Calculated properties

La4Mg3Ga [R-3m], +3% uniaxial strain along [1-100] by HSE06 → volume per atom 31 Å^3/atom